First-principles data

Zn2SiO4 (amorphous), reaction Zn-O + NH3 → Zn-NH2 + H-O of one molecule with one Zn-O bond, at one 3.35 Å bond picked for a low transition state, with the attacked Zn bonded to 3 O, and the leaving O to 1 Si and 2 Zn at angles of 65°, 113° and 139° to the bond, at the transition state by r²SCAN+rVV10 (remark: a learned potential made the glass; other bonds change too; the attacked bond doesn't fully break) => Bader charge of the attacked Zn 1.27 e, Bader charge of the leaving O -1.46 e, Bader charge of the molecule's N -1.34 e, Bader charge of the transferred H 0.66 e